Calculated properties

crystal & symmetry & theory & remark & formation energy [eV per atom] & experiment \\
\hline
rhombohedral Ru₃Cu₄ & No. 160 & r²SCAN & - & 0.2 & - \\
hexagonal BaPdO₃ & No. 194 & BEEF-vdW & - & -1.5 & - \\
tetragonal HfCo₂P₂ & No. 139 & WC & - & -0.9 & - \\
rhombohedral Au₂Zn₃Ga₃ & No. 155 & PBEsol & - & -0.1 & - \\
La2Pd2Tl & P4/mbm & PBEsol & - & -0.8 & - \\
rhombohedral KMg₄Bi₃ & No. 166 & MACE-MPA-0 (machine-learned potential) & - & -0.3 & - \\
orthorhombic BaAu₄Se₃ & No. 63 & r²SCAN & - & -0.5 & - \\
Mg4SnSiO8 & P3m1 & rSCAN & doubtful: it includes the strain energy of another functional's geometry & -2.6 & - \\
tetragonal Mo₃C₂ & No. 127 & mBEEF & - & 0.3 & Mo3C2 (phase not stated): formation enthalpy = -64 kJ/mol \\
cubic Ba₂SrScO₆ & No. 225 & optB88-vdW & - & -2.7 & - \\
orthorhombic Cr₆FeNi₅ & No. 71 & SCAN+rVV10 & doubtful: it includes the strain energy of another functional's geometry & 0.3 & - \\
hexagonal La₃NiAl₃Ge₂ & No. 189 & r²SCAN-L & doubtful: it includes the strain energy of another functional's geometry & -0.7 & - \\
orthorhombic ordered Cd₀.₆Hg₀.₄Te & No. 44 & PET-OMAD-S (machine-learned potential) & - & -0.3 & - \\
rhombohedral ordered Mg₀.₂₅Cd₀.₂₅Hg₀.₅Se & No. 160 & r²SCAN & - & -0.7 & - \\
tetragonal Au₂CuTiTe₄ & No. 121 & PBEsol & - & -0.1 & - \\
tetragonal Sc₆AlGaO & No. 131 & optB88-vdW & doubtful: it includes the strain energy of another functional's geometry & -1.0 & - \\
tetragonal ordered InAs₀.₈₇₅Sb₀.₁₂₅ & No. 115 & PET-OMAD-S (machine-learned potential) & - & -0.2 & - \\
orthorhombic Si₄CN₃ & No. 65 & MS0 & - & 0.6 & - \\
monoclinic Co₂PdPtFe₈ & No. 12 & optPBE-vdW & doubtful: it includes the strain energy of another functional's geometry & 0.0 & - \\
orthorhombic ordered Cd₀.₇₅Hg₀.₂₅Te & No. 25 & PET-OMat-S (machine-learned potential) & - & -0.4 & - \\
monoclinic V₂TeSe₆ & No. 12 & rev-vdW-DF2 & - & -0.4 & - \\
In5AlP4Sb2 & Cm & r²SCAN & - & -0.3 & - \\
K2NiF4-type Ca₂SiO₄ & - & r²SCAN & - & -3.2 & Ca2SiO4 (phase not stated): formation enthalpy = -538 kcal/mol (298 K) \\
NbMo3S7Se & P3m1 & HSE06+D3(BJ) & - & -1.1 & - \\